First-principles data

Calculations on vanadium at the Hf position in zircon-type hafnium orthosilicate (charge 0, spin 1/2, about D2d symmetry, nucleus: V with 8 O at 2.05 to 2.17 Å, part of the defect and with the most spin) with HSE06 (remark: transition-metal guests' couplings missed their lab check; the orbital term is left out, and may be large) yield a principal ⁵¹V hyperfine value (smallest in size) of -39.3 MHz, a principal ⁵¹V hyperfine value (middle in size) of -39.3 MHz, a principal ⁵¹V hyperfine value (largest in size) of -372 MHz and a core-polarization part of the isotropic ⁵¹V hyperfine coupling of -274 MHz.